Computed values

amorphous InGaZnO4, In atom (neighbours O at 2.00, 2.13 and 2.15 Å; H at 1.73 Å; nearest metal Zn at 3.29 Å; 1.73 Å from the defect) at an O vacancy with one H 3.5 Å away (charge -1; as H on metal; the missing O was bonded to 3 In and 1 Zn; the metals nearest to the vacant site are Zn at 1.5 Å, Zn at 1.7 Å, Zn at 1.8 Å, Zn at 2.4 Å and Zn at 3.2 Å) by LAK on r²SCAN geometries (remark: such values missed their lab check, which had only other elements; a learned potential made the glass; metals trap two of the electrons, and in HSE06 such forms are almost never as stable as charge +1; includes a lasting rearrangement of the glass) -> ¹¹⁵In quadrupolar coupling constant C_Q -410 MHz, EFG asymmetry parameter η 0.25
otherwise H-covered Si0.25Ge0.75(001)-2×1, band of the scissor of BH2 bonded to two Si (one mode per cell) at the reacting site after the step B2H6(g) → BH3* + BH3(g) (at the two atoms of one dimer (bare Si and bare Si)), 2.5 nm² cell by r²SCAN+rVV10 (remark: not checked against measurements; the product may have lower forms) -> infrared band strength per cell for out-of-plane polarisation 13 km/mol
aqueous cleavage of the Si-O bond of Si(OH)-O at a corner of the cube Si8O12, whose other corners bear H (a cluster model of SiO2) by HF2⁻, extra explicit waters: 3, etchant: 1 M, mechanism: associative by PBE0-D3(BJ)/SMD//B3LYP-D4 (remark: this method missed its lab check; the change with temperature is unreliable) -> log10(k_Eyring/s⁻¹) per bond at 80 °C with 1 mol/L etchant 2.4
Cu(100) surface carrying 3.9 adsorbed fluorine atoms per nm², with no termination before adsorption, reaction F(g) → F(surface), 1.01 nm² slab cell by r²SCAN+rVV10 (remark: this method missed its lab check) -> mean ΔE_rxn from zero up to this coverage -4.17 eV
dissociation of SiHCl3* into SiCl3* and H* on the Si-terminated NiSi2(111) surface precovered with 15.6 Si atoms/nm², slab cell with a surface area of 1.15 nm² by rev-vdW-DF2 (remark: this method missed its lab check on clean surfaces' barriers) -> forward barrier Ea,fwd, referenced to the adsorbed reactant 0.69 eV, Ea,app (from the gas-phase reactant) 0.34 eV, ΔETS relative to the clean surface (gas-phase reference for both) 0.22 eV
clean β-Mo2N(001), ordered monolayer of the amine C6H7N (R-NH2 → RNH2*, R = phenyl), 3.69 × 10¹⁴ molecules/cm², 2 per cell by rev-vdW-DF2 (remark: not checked against measurements; r2SCAN+rVV10's magnetism here may be an artefact; the uncoated surface has a lower, rebuilt form; a ring has leant over, and binds through its carbons) -> SAM formation energy per molecule vs the unfunctionalized surface and gas-phase precursor (negative if exothermic) -1.62 eV, energy change per unit area on reaction of the gas with the uncoated surface (negative if energy is released) -6.0 eV/nm²
Ge, C(Ge)–H(i) pair, at the measured lattice, charge 0, C3v symmetry, local vibrational mode: the 2nd highest of 4, a bend or wag of H across its bond to C, 2-fold degenerate by PBEsol -> harmonic wavenumber for a supercell of 64 lattice sites with single-k-point sampling 879 1/cm
hydroxylated α-cristobalite SiO2(101) with 4.9 single silanols per nm², reaction O-MoCl4* + iPrOH → O-MoCl3(OiPr)* + HCl (co-reactant's ligand exchange; following O-H* + MoCl5 → O-MoCl4* + HCl; the grafted Mo is bonded to one O of the surface), in-plane supercell area 1.63 nm² by rev-vdW-DF2//r²SCAN+rVV10 (remark: r2SCAN+rVV10 missed its lab check on barriers; the path ends above the lowest product, and the step's own rise may be far lower) -> effective energy barrier including the desorption step (largest climb from any state to any later state) 1.16 eV
amorphous InGaZnO_x (In/Ga/Zn molar ratio 1/4/1), O atom (bonded to 1 In and 2 Ga at 1.87 to 2.18 Å), pristine structure from quench run 5 by HSE06 on r²SCAN geometries (remark: such values missed their lab check; a learned potential made the glass) -> ¹⁷O QCC (C_Q) 5.85 MHz
the reaction Mo(CH2CHCH2)Cp(CO)2* + O* → MoCp(CO)2* + CH2CH(CH2)O* on Mo(111) by harmonic transition-state theory on RPBE//rev-vdW-DF2 (remark: a lower path, on which other bonds change too, may exist; the barrier may be far too high, as the path may not begin at the reactant's lowest pose; only an estimate, as no saddle converged) -> common logarithm of the rate constant of the forward reaction in s⁻¹ per site, at 200 °C and unit coverages 1.1, common logarithm of the rate constant of the forward reaction in s⁻¹ per site, at 300 °C and unit coverages 3.4, common logarithm of the rate constant of the forward reaction in s⁻¹ per site, at 400 °C and unit coverages 5.0, log10 of the reverse rate constant in s⁻¹ at 300 °C, per site at unit coverages 7.6
W(CH3)6···CH3 pre-reaction complex for gas-phase abstraction leading to W(CH2)(CH3)5 + CH4, 2S+1 = 2 by ωB97X-D3(BJ) -> entropy relative to the separated reactants at 298 K and 1 bar -100.9 J/(mol K), overall charge on the first reactant's atoms by Hirshfeld (stockholder) partitioning -0.02 e, net unpaired spin population on the atoms from the first reactant 0.04
Zn2SnO4 (space group P4122), Be on Zn's site, on the 4a site with 6 O neighbours at a mean 2.13 Å by r²SCAN with HSE06 band edges -> highest stable charge state 1 e, lowest stable net charge 0.00 e
elementary step Co(acac)* → Co* + acac* at the Co/Si-terminated CoSi2(110) surface, acac: acetylacetonate by harmonic transition-state theory on optB88-vdW//rev-vdW-DF2 (remark: the same calculation in rev-vdW-DF2 missed its lab check on barriers; the barrier may be too low, as DFT didn't follow the whole path) -> log₁₀ of the forward rate constant kf (s⁻¹) at 200 °C 6.0, log₁₀ of the forward rate constant kf (s⁻¹) at 300 °C 7.1, log₁₀ of the forward rate constant kf (s⁻¹) at 400 °C 7.9, log10 of the reverse rate constant in s⁻¹ at 300 °C, per site at unit coverages 1.0
intermediate in the aqueous cleavage of the Si-C bond of SiF3-C(SiH3)3 (a cluster model of SiC or SiCO) by HF, 3 further explicit waters, etchant at 1 mol/L, associative path; at this point: adduct by B3LYP-D4/C-PCM -> internuclear distance of the scissile Si–C bond to the leaving group 1.877 angstrom
elementary step Ta(N(CH3)2)4(NH2)* → Ta(N(CH3)2)3(NH2)* + N(CH3)2* on the N-terminated ε-TaN(10-11) surface by optB88-vdW//rev-vdW-DF2 (remark: this method puts whole depositions too far uphill) -> energy of reaction with all species adsorbed separately -2.38 eV
unsupported monolayer graphene, one impact of a neutral 50 eV Ar atom, 0° off-normal, 0 K slab, initial line of flight 0.76 and 0.86 Å from two C atoms of the top layer, depth z positive into the slab from the outermost host atom by r²SCAN molecular dynamics (remark: one trajectory, not a mean) -> E_kin of the projectile at 29.4 fs 6.01 eV, E_kin of the projectile at 43.2 fs 4.30 eV, E_kin of the projectile at 73.1 fs 3.46 eV, E_kin of the projectile at 101.5 fs 5.35 eV, E_kin of the projectile at 133.1 fs 8.37 eV, E_kin of the projectile at 153.3 fs 8.47 eV